tetragonal W₂IrPt [P4/mmm]; PET-OMat-S (machine-learned potential); bulk modulus B 299 GPa